Calculated properties

wurtzite-type AlN with indium substituted on 16.7% and gadolinium on 16.7% of the cation sites, fully relaxed, single Al32In8Gd8N48 SQS by GGA-PBEsol -> low-frequency dielectric constant for E ⊥ c, clamped cell 10.54, static dielectric constant along c at fixed strain 12.55